Simulation summary

At the HSEsol level, a (10-10)-oriented surface of TiRhP (No. 189) (film thickness 10.8 Å) shows a WF of 3.71 eV.

According to r²SCAN-L, a (110)-oriented surface of Sr2Zn3 (No. 64) (film thickness 9.9 Å) has a WF of 2.63 eV.

According to LDA, a (311)-oriented surface of ScRh3 (No. 221) (film thickness 4.7 Å) has a WF of 4.52 eV.

According to r²SCAN+rVV10, the (10-10) surface of Ti3Ir2NiGa3 (P-62m) (18.4 Å film) has a WF of 4.41 eV.

At the r²SCAN level, the (0001) surface of Mg3Y2Au4 (P-3m1) (9.5 Å film) shows a WF of 3.62 eV.

According to r²SCAN+SOC, a (100)-oriented surface of ZrTaSi (No. 129) (film thickness 3.8 Å) has a WF of 3.76 eV.

At the HSE06 level, the (010) surface of Ti3Ru (Cmcm) (13.3 Å film) shows a WF of 4.17 eV.

According to r²SCAN, the (11-20) surface of AuSnAs (P3m1) (9.8 Å film) has a WF of 4.74 eV.

According to AM05, the (11-20) surface of LaZnSi (P-6m2) (10.4 Å film) has a WF of 2.95 eV.

At the GGA-PBEsol level, a (11-20)-oriented surface of Ru2CoNi2Al3 (No. 160) (film thickness 4.1 Å) shows a WF of 4.81 eV.

According to r²SCAN, a film with its surfaces parallel to the (001) planes of WNiSi (film thickness ~10 Å, plane indexed on the ordered lattice, Ti replacing the outermost W atoms) has a WF of 4.13 eV.

According to r²SCAN, a (11-20)-oriented surface of Nb4NiInC2 (No. 187) (film thickness 6.2 Å) has a WF of 3.54 eV.